Formula & Symmetry & System & Method & Remark & ε(0) & experiment \\
\hline
Li2TiF6 & P-31m & - & DFT-r2SCAN & - & 10.0 & - \\
ScTaO$_{4}$ & I4$_{1}$md & keeping the IrTaO$_{4}$ lattice & DFT-r2SCAN & - & 31.5 & - \\
Lu$_{2}$CrO$_{6}$ & I$\bar{4}$2m & - & DFT-PBEsol & - & 12.8 & - \\
orthorhombic Bi$_{2}$SiO$_{5}$ & Cmc2$_{1}$ & - & DFT-PBEsol & - & 31.0 & static permittivity 30 (orthorhombic) \\
LiLuC$_{2}$O$_{6}$ & R$\bar{3}$ & - & DFT-PBEsol & - & 11.7 & - \\
RbCsSc$_{2}$Se$_{4}$ & P$\bar{6}$m2 & - & DFT-r2SCAN & - & 13.7 & - \\
Ba3Sc2WO9 & P-3m1 & - & DFT-PBEsol & - & 38.0 & - \\
Ba$_{6}$Se$_{3}$TeS$_{2}$ & C2/m & - & DFT-PBEsol & - & 15.3 & - \\
GaNbO$_{4}$ & I$\bar{4}$ & keeping the GaVO$_{4}$ lattice & DFT-PBEsol & - & 5.0 & - \\
Mg$_{2}$ZrO$_{4}$ & Imma & - & DFT-r2SCAN & - & 13.0 & - \\
Cs$_{2}$SiCl$_{5}$Br & I4mm & keeping the Cs$_{2}$GeCl$_{5}$Br lattice & DFT-r2SCAN & - & 5.3 & - \\
Cs$_{2}$ZrBrCl$_{5}$ & Cm & - & DFT-r2SCAN & - & 7.3 & - \\
RbIn$_{2}$TlSe$_{4}$ & P$\bar{6}$m2 & biaxially strained by -2% in the (10$\bar{1}$0) plane & DFT-PBEsol & doubtful & 20.1 & - \\
BaScGaTe4 & P-42m & on the lattice of BaAlGaTe4 & DFT-PBEsol & - & 11.8 & - \\
Li2SiS3 & Cmc21 & at 8 GPa & r²SCAN+D3(BJ) & - & 6.3 & - \\
delafossite AgAlO$_{2}$ & R$\bar{3}$m & - & r²SCAN+D4 & - & 10.1 & - \\